- amorphous Zn2SiO4 network, reaction Zn-O + H2O → Zn-OH + H-O of one molecule with one Zn-O bond, at one 2.07 Å bond picked as typical, with the attacked Zn bonded to 5 O, and the leaving O to 1 Si and 3 Zn at angles of 96°, 117° and 121° to the bond, in the product: r²SCAN+rVV10 (remark: a learned potential made the glass; other bonds change too) QTAIM charge of the attacked Zn center 1.39 e, Bader charge of the leaving oxygen -1.50 e, net Bader charge on the reacting molecule's O -1.30 e, Bader effective charge of the H atom that undergoes transfer 0.68 e